{"compound": "Ag2TlInI4", "space_group": "P2/m", "method": "HSE06", "computed smallest direct gap [eV]": 2.475}
{"compound": "PtRb2S2", "space_group": "Immm, orthorhombic", "method": "PBEsol", "lowest optical phonon at the zone centre (negative if imaginary) [cm⁻¹]": 59.40, "mean electronic relative permittivity": 5.550, "long-wavelength refractive index (mean over directions)": 2.356}
{"compound": "YAP (yttrium monoaluminate)", "system": "at 3 GPa", "method": "r2SCAN", "static dielectric constant": 16.2, "observed": "YAlO3 (orthorhombic, Pnma) at ambient pressure: static permittivity 16 (at 1 MHz)"}
{"compound": "AlInAg2Zn2Zr2", "space_group": "P-4m2, tetragonal", "method": "LDA", "density of states within about 0.2 eV of the Fermi level [states/eV per atom]": 0.375}
{"compound": "Al2NbHf3", "space_group": "P-3m1, trigonal", "method": "HSE06", "density of states within about 0.2 eV of the Fermi level [states/eV per atom]": 0.616}
{"compound": "KCsSbF6", "space_group": "P3m1, trigonal", "method": "HSE06", "elastic constant C33 [GPa]": 18.58, "elastic constant C44 [GPa]": 7.35, "Poisson's ratio (Hill average)": 0.413, "longitudinal speed of sound in a polycrystal [km/s]": 2.370, "transverse speed of sound in a polycrystal [km/s]": 0.913, "elastic Debye temperature [K]": 116.0}
{"compound": "GaZnHfSc", "space_group": "P4mm, tetragonal", "method": "LDA", "remark": "doubtful: it includes the strain energy of another functional's geometry", "formation energy [eV per atom]": -0.41}
{"compound": "CuIr2Nb", "space_group": "I4/mmm, tetragonal", "method": "TM", "remark": "doubtful: it includes the strain energy of another functional's geometry", "formation energy [eV per atom]": -0.36}
{"compound": "IrRh2V", "space_group": "Ama2, orthorhombic", "method": "PBEsol", "lowest optical phonon at the zone centre (negative if imaginary) [cm⁻¹]": 96.26, "electron-phonon coupling constant λ": 0.256, "electrons' mean free path at 300 K [nm]": 10.93}
{"compound": "TiTeHBr", "space_group": "R3m, rhombohedral", "method": "rVV10", "remark": "without LO-TO splitting", "highest zone-center phonon [cm⁻¹]": 877}
{"compound": "CaNaCs2F6", "space_group": "Fm-3m, cubic", "system": "at 6 GPa", "method": "r2SCAN+D3(BJ)", "computed band gap [eV]": 0.00}
{"compound": "Ag5MgSr", "space_group": "I-4m2, tetragonal", "system": "+1.5% uniaxial strain along [001], other dimensions held", "method": "PET-OMAD-S (machine-learned potential)", "lowest optical phonon at the zone centre (negative if imaginary) [cm⁻¹]": 63.63}